First-principles data

The neutral point defect Pb_Co in PbCo2F6 (space group P-31m) (27-atom cell) was studied in B1WC, where its total spin magnetic moment of the cell equals 15 Bohr magnetons and its maximum spin magnetic moment on a single atom equals 2.730 Bohr magnetons.
The point defect Ru_Sr in Sr2SnO4 (space group P42/ncm) (1 in 8) was studied in PBEsol+SOC, where its total spin magnetic moment of the cell equals 4.001 Bohr magnetons, its maximum spin magnetic moment on a single atom equals 2.972 Bohr magnetons and its largest magnitude of the atomic orbital moment μ_L equals 0.095 Bohr magnetons.
Within DD-r²SCANH, the neutral point defect V_Cd (site 3 of 3) in ordered Mg0.25Cd0.75Te (space group Pm) (32-atom cell) (remark: doubtful) is found to have a total spin magnetic moment of the cell of 2 Bohr magnetons.
Within vdW-DF2, the neutral point defect V_Ti in K2TiWN4 (space group I-4) (40-atom cell) is found to have a total spin magnetic moment of the cell of 4 Bohr magnetons and a maximum spin magnetic moment on a single atom of 0.388 Bohr magnetons.